{"formula": "an O vacancy with added S near the interface of amorphous SiO2 on amorphous InGaZnO4", "case": "0.3 Å into the amorphous SiO2 from interface 1", "xc": "hybrid DFT (HSE06)", "remark": "one site in one model; its depth differs with its charge", "integrated spin density in charge state +3 [μB]": 1, "closest-neighbor bond length of the S atom, to O, charge state +3 [Å]": 1.598, "intrinsic atomic orbital charge, S atom, q = +3 [e]": 0.50, "largest Hirshfeld-projected spin on any one atom, an S atom, charge state +3 [μB]": 0.64}
{"formula": "Y on Mo's site beside a vacancy of Se in free-standing monolayer 2H-MoSe2", "xc": "hybrid DFT (HSE06)", "remark": "the spin is unsure; may be a broken-symmetry spin state; such sites, shapes and spins missed their lab check", "spin magnetic moment per supercell, charge state +1 [μB]": 0.0}
{"formula": "V_O–N complex near the o-Hf0.5Zr0.5O2(100)/a-Al2O3 interface", "case": "0.7 Å into the amorphous Al2O3 from interface 1", "xc": "hybrid DFT (HSE06)", "remark": "one site in one model; the passivant doesn't stay bonded at the defect", "integrated spin density in charge state +4 [μB]": 1, "closest-neighbor bond length of the N atom, to O, charge state +4 [Å]": 1.353, "intrinsic atomic orbital charge, N atom, q = +4 [e]": 0.15, "largest Hirshfeld-projected spin on any one atom, an N atom, charge state +4 [μB]": 0.62}
{"formula": "interstitial H near the interface of Al2O3 on Al0.25Ga0.75N(0001)", "case": "2.1 Å into the amorphous Al2O3 from interface 2, the N face, (000-1), of Al0.25Ga0.75N against Al2O3, bonded to 1 O at charge +1, bonded to 2 Al at charge -1", "xc": "hybrid DFT (HSE06)", "remark": "one site in one model", "integrated spin density in charge state 0 [μB]": 1, "intrinsic atomic orbital charge, H atom, q = 0 [e]": 0.05, "largest Hirshfeld-projected spin on any one atom, an H atom, charge state 0 [μB]": 0.49}
{"formula": "Sn on Ga's site with added H near the interface of amorphous Al2O3 on β-Ga2O3(-201)", "case": "0.5 Å into the β-Ga2O3 from interface 1", "xc": "hybrid DFT (HSE06)", "remark": "one site in one model", "integrated spin density in charge state 0 [μB]": 0.00}
{"formula": "an O vacancy near the interface of monoclinic ZrO2(001) on amorphous SiO2", "case": "1.8 Å into the monoclinic ZrO2 from interface 2, at a site bonded to 3 Zr", "xc": "hybrid DFT (HSE06)", "remark": "one site in one model", "integrated spin density in charge state +1 [μB]": 1, "minimum zirconium–zirconium separation across the vacancy in the +1 charge state [Å]": 3.63, "largest Hirshfeld-projected spin on any one atom, an Zr atom, charge state +1 [μB]": 0.31}
{"formula": "interstitial nitrogen near the interface of SiO2 on Si3N4", "case": "1.1 Å into the amorphous SiO2 from interface 2, bonded to 1 N + 1 Si at charge +1, bonded to 3 Si at charge -3", "xc": "hybrid DFT (HSE06)", "remark": "one site in one model", "integrated spin density in charge state -1 [μB]": 0.00, "closest-neighbor bond length of the N atom, to O, charge state -1 [Å]": 1.420, "intrinsic atomic orbital charge, N atom, q = -1 [e]": -0.68}
{"formula": "single N atom on free-standing 1L h-BN with a 21.8° 5–7 tilt grain boundary and B–B bonds", "case": "the relaxed defect's two sides differ, and one is called the upper, where it lands from below", "xc": "HSE06-D3(BJ) on r2SCAN+rVV10 geometries", "net spin moment [μB]": 1}
{"formula": "As at the Ga site near the cation-terminated In0.5Ga0.5As(001) interface with Al2O3 on top", "case": "3.1 Å into the In0.5Ga0.5As from interface 1, the upper cation-terminated (001) face of In0.5Ga0.5As against Al2O3, at a site bonded to 4 As", "xc": "hybrid DFT (HSE06)", "remark": "one site in one model; the defect moves or rebonds away from this site", "integrated spin density in charge state 0 [μB]": 0.00, "length of the shortest bond formed by the As atom, with As, in the 0 charge state [Å]": 2.431, "intrinsic atomic orbital charge, As atom, q = 0 [e]": 0.02}
{"formula": "lone O2 molecule on free-standing 2D 1H-MoS2 with one S vacancy in the top plane and one in the bottom plane, as close as possible", "case": "in its physisorption well", "xc": "HSE06-D3(BJ) on r2SCAN+rVV10 geometries", "remark": "the molecule can also react with the sheet", "net spin moment [μB]": 2, "calculated Eg at Γ (79-atom periodic sheet) [eV]": 1.68}
{"formula": "interstitial O near the interface of ZrO2/SiO2 on Si(001)", "case": "1.5 Å into the amorphous SiO2 from interface 3, the second interface of SiO2 with ZrO2, bonded to 1 O + 1 Si at charge 0, bonded to 2 Si at charge -2", "xc": "hybrid DFT (HSE06)", "remark": "one site in one model", "integrated spin density in charge state -2 [μB]": 0.00, "closest-neighbor bond length of the O atom, to Si, charge state -2 [Å]": 1.604, "intrinsic atomic orbital charge, O atom, q = -2 [e]": -0.91}
{"formula": "an O vacancy with added H near the interface of amorphous HfO2 on amorphous InGaZnO4", "case": "0.8 Å into the amorphous InGaZnO4 from interface 1", "xc": "hybrid DFT (HSE06)", "remark": "one site in one model; the passivant doesn't stay bonded at the defect", "integrated spin density in charge state +3 [μB]": 0.00, "closest-neighbor bond length of the H atom, to O, charge state +3 [Å]": 0.975, "intrinsic atomic orbital charge, H atom, q = +3 [e]": 0.37}
{"formula": "Cu on Si's site with added H near the interface of SiO2 on Si(001)", "case": "3.6 Å into the Si from interface 1", "xc": "hybrid DFT (HSE06)", "remark": "one site in one model", "integrated spin density in charge state 0 [μB]": 0.00}
{"formula": "O interstitial defect in the vicinity of the monoclinic HfO2(001)/a-SiO2 interface", "case": "5.2 Å into the amorphous SiO2 from interface 2, bonded to 1 O + 2 Si at charge +1, bonded to 2 Si at charge -2", "xc": "hybrid DFT (HSE06)", "remark": "one site in one model", "integrated spin density in charge state -1 [μB]": 1, "closest-neighbor bond length of the O atom, to Si, charge state -1 [Å]": 1.642, "intrinsic atomic orbital charge, O atom, q = -1 [e]": -0.52, "largest Hirshfeld-projected spin on any one atom, an O atom, charge state -1 [μB]": 0.80}
{"formula": "triply Ge-backbonded Ge dangling-bond defect with additional H close to where GeO2 meets the (110) face of germanium", "case": "0.9 Å into the Ge from interface 1", "xc": "hybrid DFT (HSE06)", "remark": "one site in one model", "integrated spin density in charge state 0 [μB]": 0.00}
{"formula": "interstitial oxygen close to the interface of o-Hf0.5Zr0.5O2(100) with amorphous SiO2", "case": "1.2 Å into the amorphous SiO2 from interface 1, bonded to 1 O + 1 Si at charge +2, bonded to 1 Hf + 1 Si at charge -2", "xc": "hybrid DFT (HSE06)", "remark": "one site in one model", "integrated spin density in charge state 0 [μB]": 0.00, "length of the shortest bond formed by the O atom, with O, in the 0 charge state [Å]": 1.439, "intrinsic atomic orbital charge, O atom, q = 0 [e]": -0.45}
{"formula": "interstitial Zn near the interface of amorphous Al2O3 on amorphous InGaZn4O7", "case": "1.9 Å into the amorphous InGaZn4O7 from interface 1, bonded to 4 O at charge +2", "xc": "hybrid DFT (HSE06)", "remark": "one site in one model; the defect moves or rebonds away from this site", "integrated spin density in charge state +2 [μB]": 0.00, "closest-neighbor bond length of the Zn atom, to O, charge state +2 [Å]": 1.919, "intrinsic atomic orbital charge, Zn atom, q = +2 [e]": 1.51}
{"formula": "a regular Si-Si bond with added 2 H near the interface of SiO2 on Si0.75Ge0.25(001) strained to Si", "case": "1.6 Å into the Si0.75Ge0.25 from interface 1", "xc": "hybrid DFT (HSE06)", "remark": "one site in one model; its depth differs with its charge", "integrated spin density in charge state 0 [μB]": 0.00}
{"formula": "an adatom of Al on the S face on free-standing monolayer WSSe (Janus 2H)", "xc": "hybrid DFT (HSE06)", "remark": "such sites, shapes and spins missed their lab check", "spin magnetic moment per supercell, charge state +1 [μB]": 0.0, "d(Al–S) to the nearest neighbour at q = +1 [Å]": 2.68, "h_Al above the outer atomic plane (q = +1) [Å]": 1.91, "Bader partial charge on the Al atom, cell charge +1 [e]": 0.94, "spin magnetic moment per supercell, charge state -1 [μB]": 0.0, "d(Al–S) to the nearest neighbour at q = -1 [Å]": 2.56}
{"formula": "N on Si's site near the interface of pseudomorphic Si0.75Ge0.25 on Si(001)", "case": "2.4 Å into the Si0.75Ge0.25 from interface 1, at a site bonded to 4 Si", "xc": "hybrid DFT (HSE06)", "remark": "one site in one model", "integrated spin density in charge state 0 [μB]": 1, "closest-neighbor bond length of the N atom, to Si, charge state 0 [Å]": 1.834, "intrinsic atomic orbital charge, N atom, q = 0 [e]": -0.95, "largest Hirshfeld-projected spin on any one atom, an Si atom, charge state 0 [μB]": 0.48}
{"formula": "one C atom on free-standing monolayer h-BN with a Stone-Wales defect", "case": "the relaxed defect's two sides differ, and one is called the upper, where it lands from below", "xc": "r2SCAN+rVV10", "remark": "bonds of the sheet break open; the atom heals the defect", "net spin moment [μB]": 2}
{"formula": "Zn on Sn's site beside a vacancy of S in free-standing monolayer 1T-SnS2", "xc": "hybrid DFT (HSE06)", "remark": "such sites, shapes and spins missed their lab check", "spin magnetic moment per supercell, charge state +2 [μB]": 0.0, "d(Zn–S) to the nearest neighbour at q = +2 [Å]": 2.33, "Bader partial charge on the Zn atom, cell charge +2 [e]": 0.96, "spin magnetic moment per supercell, charge state +1 [μB]": 1, "d(Zn–S) to the nearest neighbour at q = +1 [Å]": 2.33, "Bader partial charge on the Zn atom, cell charge +1 [e]": 0.96}
{"formula": "O vacancy near the interface of Hf0.5Zr0.5O2 on SiO2 on Si(001)", "case": "1.3 Å into the amorphous SiO2 from interface 4, the lower (001) face of Si against SiO2, at a site bonded to 2 Si", "xc": "hybrid DFT (HSE06)", "remark": "one site in one model", "integrated spin density in charge state 0 [μB]": 0.00, "minimum silicon–silicon separation across the vacancy in the 0 charge state [Å]": 2.56}
{"formula": "Ge dangling bond back-bonded to three Ge atoms near the SiO2/Ge(001) interface", "case": "0.7 Å into the Ge from interface 1", "xc": "hybrid DFT (HSE06)", "remark": "one site in one model", "integrated spin density in charge state +1 [μB]": 0.00, "length of the shortest bond formed by the Ge atom, with Ge, in the +1 charge state [Å]": 2.416, "intrinsic atomic orbital charge, Ge atom, q = +1 [e]": 0.24}